DFT results

| Formula | Space group | Case | Functional | Remark | Result | expt. |
|---|---|---|---|---|---|---|
| a free-standing (010) film of 8 cation layers cut from non-polar orthorhombic (Pbcn) HfO2 | - | indexed on a 4.9 × 5.7 × 5.2 Å cell, bare | HSE06 on r2SCAN+rVV10 geometries | not checked against measurements | surface energy σ (mean of both faces) 1.41 J/m^2; ΔE_tot w.r.t. the bulk P21/c phase 346.2 meV per cation; energy of the parent bulk crystal relative to the bulk monoclinic (P21/c) phase 65.5 meV per cation; unsigned vacuum potential jump ΔV_vac between opposite faces 0.00 eV | - |
| free-standing (100) slab of polar orthorhombic (Pca21) Hf0.5Zr0.5O2 with 6 cation layers | - | polar c axis, layer-by-layer Hf/Zr ordering, 1 adsorbed HCl per face per 26 Å² surface unit cell | HSE06 on r2SCAN+rVV10 geometries | not checked against measurements | surface energy σ (mean of both faces, relative to the crystal and free HCl at 0 K) 0.59 J/m^2; E − E_ref (ref.: bulk monoclinic P21/c with isolated HCl at 0 K) 224.4 meV per cation; energy of the parent bulk crystal relative to the bulk monoclinic (P21/c) phase 66.5 meV per cation; E_ads per HCl on the clean slab (negative if exothermic) -1.359 eV | - |
| 7-cation-layer α-Al2O3(01-12) slab (corundum, R-3c) in vacuum | - | 4.8 x 4.8 x 13.0 Å reference cell for hkl, uncovered surfaces | one-shot HSE06 on r2SCAN+rVV10 orbitals and geometries | not checked against measurements | surface energy σ (mean of both faces) 2.17 J/m^2; energy relative to the bulk α (corundum, R-3c) phase 470.3 meV per cation | - |
| Pt1 Si1 | Pnma | (101) surface, outer planes as cut: Pt/Pt/Pt2/Si at depths of 0.0/0.1/1.6/1.8 Å, axes: 5.7 × 3.6 × 6.0 Å | rev-vdW-DF2 | not checked against measurements | surface energy σ (at mid-range chemical potentials) 2.75 J/m^2; surface energy σ (Si-poor limit) 2.46 J/m^2; surface energy σ (Si-rich limit) 3.03 J/m^2 | - |
| Al1 Rh1 | Pm-3m | (100) surface, outer planes as cut: Al/Rh/Al/Rh at depths of 0.0/1.5/3.0/4.5 Å | rev-vdW-DF2 | not checked against measurements | surface energy σ (at mid-range chemical potentials) 2.82 J/m^2; surface energy σ (Al-poor limit) 3.65 J/m^2; surface energy σ (Al-rich limit) 1.99 J/m^2 | - |
| substrate-free ZrO2 film 8 cation layers thick, cut parallel to the (011) plane of the monoclinic P21/c crystal | - | O → 2 Cl substitution, 1 per 38 Å² on each side | LDA on r2SCAN+rVV10 geometries | not checked against measurements | surface energy σ (mean of both faces, relative to the crystal and free HCl and H2O at 0 K) 0.55 J/m^2; relative energy ΔE with the bulk m-phase (P21/c) and isolated HCl and H2O at 0 K as reference states 163.6 meV per cation; total-energy change per oxygen atom of the bare film replaced by 2 Cl, with uptake of HCl and release of H2O (exothermic if negative) -2.690 eV; unsigned vacuum potential jump ΔV_vac between opposite faces 0.00 eV | - |
| Ni1 Si2 | Fm-3m | (221) surface, outer planes as cut: Si2/Ni/Si2/Ni at depths of 0.0/0.5/0.9/1.4 Å | optB88-vdW//rev-vdW-DF2 | not checked against measurements; in this method the crystal is unstable against its neighbouring phases | surface energy σ (at mid-range chemical potentials) 1.28 J/m^2 | - |
| Mo | Im-3m | (411) surface, unreconstructed, vicinal to (211) | PBEsol | not checked against measurements | surface energy σ 3.48 J/m^2 | Mo (Im-3m): mean surface energy 1.96 J/m² (solid at melting point) |
| β-Ga2O3(001) slab in vacuum (6 cation layers, bulk space group C2/m) | - | indexed on a 12.2 × 3.0 × 5.8 Å cell, 2×1 cell, with 1 × (O added as a peroxide) on each face per 37 Å² cell | PBEsol on r2SCAN+rVV10 geometries | not checked against measurements | surface energy σ (mean of both faces, relative to the crystal and free O2 at 0 K) 1.34 J/m^2; energy relative to the bulk β (C2/m) phase and free O2 at 0 K 260.1 meV per cation; peroxide formation energy per added O, referenced to the clean slab and O2 (negative = exothermic) -0.174 eV; unsigned vacuum potential jump ΔV_vac between opposite faces 0.00 eV | - |
| Ir | Fm-3m | (111) surface | r2SCAN+rVV10//rev-vdW-DF2 | not checked against measurements | surface energy σ 2.97 J/m^2 | - |
| wurtzite AlN (0001) slab model (space group P63mc, 4 cation layers, no substrate) | - | 2×2 lateral supercell (A = 33 Å²), F⁻ anions added on the positive polar face and H⁺ cations on the negative one, 3 per face | HSE06 on r2SCAN+rVV10 geometries | not checked against measurements | surface energy σ (mean of both faces, relative to the crystal and free HF at 0 K) -0.06 J/m^2; energy relative to bulk wurtzite (P63mc) and isolated HF at 0 K -14.4 meV per cation | - |
| wurtzite ZnO (11-20) slab model (space group P63mc, 10 cation layers, no substrate) | - | +2% in-plane biaxial strain, unpassivated | r2SCAN+rVV10 | not checked against measurements | surface energy σ (mean of both faces, relative to the equally strained crystal) 1.27 J/m^2; energy relative to the bulk wurtzite (P63mc) phase without strain 251.5 meV per cation; energy of the equally strained crystal that it was cut from relative to the bulk wurtzite (P63mc) phase without strain 11.5 meV per cation; unsigned vacuum potential jump ΔV_vac between opposite faces 0.01 eV | - |
| Si2 W1 | I4/mmm | (101) surface, outer planes as cut: Si/W/Si/Si at depths of 0.0/1.0/2.0/3.0 Å, axes: 3.2 × 3.2 × 7.9 Å | r2SCAN+rVV10//rev-vdW-DF2 | not checked against measurements | surface energy σ 2.55 J/m^2 | - |
| Si2 V1 | P6_222 | (10-13) surface, outer planes as cut: Si2/V/Si2/Si at depths of 0.0/0.3/0.6/0.9 Å | r2SCAN+rVV10//rev-vdW-DF2 | not checked against measurements | surface energy σ (at mid-range chemical potentials) 2.70 J/m^2 | - |
| freestanding MgO thin film with (210) surfaces and 9 cation layers derived from the Fm-3m rocksalt structure | - | without adsorbed species | r2SCAN on r2SCAN+rVV10 geometries | not checked against measurements | surface energy σ (mean of both faces) 1.86 J/m^2; energy relative to the bulk rock salt (Fm-3m) phase 506.7 meV per cation; unsigned vacuum potential jump ΔV_vac between opposite faces 0.00 eV | - |
| Cu | Fm-3m | (110) surface, unreconstructed | LDA on rescaled PBEsol geometries | not checked against measurements | surface energy σ 2.08 J/m^2 | Cu (Fm-3m): mean surface energy 1.725 J/m² (crystal-vapour) |
| a free-standing (112) film of 6 cation layers cut from anatase (I41/amd) TiO2 | - | with 1 × (O replaced by 2 Cl) on each face per 29 Å² cell | r2SCAN+rVV10 | not checked against measurements | surface energy σ (mean of both faces, relative to the crystal and free HCl and H2O at 0 K) 0.65 J/m^2; total-energy change per oxygen atom of the bare film replaced by 2 Cl, with uptake of HCl and release of H2O (exothermic if negative) -0.966 eV; unsigned vacuum potential jump ΔV_vac between opposite faces 0.00 eV; ΔIP vs. bare film (bulk VBM reference, mean of both surfaces) 0.65 eV | - |
| MoSi2 | - | (4 3 -1) surface, C11b structure, unreconstructed, vicinal to (110), second lowest-energy edge termination in PBEsol at midway chemical potentials, whose least coordinated atom is Si with 5 neighbours, with 1 more Si atom per period than the crystal and its terraces would have | r2SCAN+rVV10 on rescaled PBEsol geometries | not checked against measurements | surface energy σ (chemical potentials midway between the pure elements' limits) 2.76 J/m^2 | - |
| Ni1 Si1 | Pnma | (011) surface, outer planes as cut: Ni2/Ni2/Si2/Si2 at depths of 0.0/0.4/1.1/2.1 Å, axes: 5.2 × 3.4 × 5.6 Å | rev-vdW-DF2 | not checked against measurements | surface energy σ (at mid-range chemical potentials) 2.84 J/m^2; surface energy σ (Si-poor limit) 2.67 J/m^2; surface energy σ (Si-rich limit) 3.02 J/m^2 | - |
| Ir1 Si1 | Pnma | (001) surface, outer planes as cut: Si/Si/Ir/Ir at depths of 0.0/0.8/1.7/2.3 Å, axes: 5.6 × 3.3 × 6.3 Å | optB88-vdW//rev-vdW-DF2 | not checked against measurements | surface energy σ (at mid-range chemical potentials) 2.37 J/m^2 | - |
| a free-standing (100) film of 6 cation layers cut from cubic (fluorite, Fm-3m) CeO2 | - | with 2 H2O taken up on each face per 29 Å² cell | HSE06 on r2SCAN+rVV10 geometries | the same calculation in r2SCAN+rVV10 missed its lab check | surface energy σ (mean of both faces, relative to the crystal and free H2O at 0 K) 0.03 J/m^2; E_ads per H2O on the clean slab (negative if exothermic) -1.377 eV | - |
| Al1 Ni1 | Pm-3m | (2 -1 1) surface plane, unreconstructed, vicinal to Al-ended (100), second lowest-energy edge termination in PBEsol at midway chemical potentials, whose least coordinated atom is Ni with 8 neighbours, with 1 fewer Al atom per period than the crystal and its terraces would have | RPBE on rescaled PBEsol geometries | not checked against measurements | surface energy σ (chemical potentials midway between the pure elements' limits) 1.76 J/m^2 | - |
| Hf1 Si1 | Pnma | (101) surface, outer planes as cut: Hf/Hf/HfSi/Si at depths of 0.0/0.4/1.5/1.9 Å, axes: 6.9 × 3.8 × 5.2 Å | optB88-vdW//rev-vdW-DF2 | not checked against measurements | surface energy σ (at mid-range chemical potentials) 2.84 J/m^2 | - |